DFT results

r²SCAN+rVV10, against HSE06's band edges gives interstitial H in K2AuSb in Cmcm a formation energy of interstitial H⁺ with the Fermi level at the valence band maximum of 0.75 eV.

HSE06 hybrid DFT predicts that Ag2ZnSiSe4 in I-4 has a K_HSE06 of 54 GPa, a shear modulus (HSE06) of 18 GPa and an elastic modulus E at the HSE06 level of 49 GPa.

r2SCAN meta-GGA gives a (0001)-oriented surface of Hf2ZnAl3 in R-3m a γ_surf of 1.93 J m⁻².

r²SCAN+rVV10 gives the (110) surface of Mg3HgTe4 in I-42m a γ_surf of 0.41 J m⁻².

DD-r²SCANH with spin-orbit coupling predicts that La2O2(CO3) in C2/c has a calculated bandgap energy of 6.66 eV.

r2SCAN meta-GGA predicts that Y5Nb2O12 in C2/m has a magnetization M of 0.00 μ_B/atom.

r2SCAN meta-GGA gives a (110)-oriented surface of MnBe15Sn16P32 in P-4 a γ_surf of 0.97 J m⁻².

r2SCAN meta-GGA predicts that Ba2TiO4 in P21/c has a self-trapped hole level depth of 2.04 eV, a STH binding energy of 0.72 eV and an O-centered hole polaron level depth of 2.04 eV.